{"compound": "(001)-oriented polar orthorhombic HfO2 (space group Pca2_1) between short-circuited (110)-oriented molybdenum electrodes", "system": "abrupt single-domain model, 8 cation planes across the film, bcc Mo lattice-matched to the film by strain, cubic fluorite as the polarization reference", "method": "TASK on r2SCAN+rVV10 geometries", "remark": "the same calculation in r2SCAN+rVV10 missed its lab check; includes any change in the interface's bonding", "change in electron Schottky barrier height on polarization reversal (P away from minus toward the electrode) [eV]": -0.26}